Simulation summary

A C atom (in C12H15HfS; bonded to H, 2 C and Hf; one of 8 alike) of the adsorbed product of the step O-Hf(MeCp)2(OMe)* + H2S → O-Hf(MeCp)2(SH)* + MeOH (earlier: Hf(MeCp)2Me(OMe) binds at O-H and loses Me as CH4) on SiO₂(101) (α-cristobalite, single SiOH: 4.9 nm⁻²) (adsorption density 0.61 nm⁻²) was studied in HSE06 ΔSCF on r²SCAN+rVV10 geometries (remark: its lab check passed, but had no case like this; the product may have lower forms), where its BE(C 1s) relative to E_vac of the surface prior to adsorption (single-line experimental calibration) equals 290.28 eV.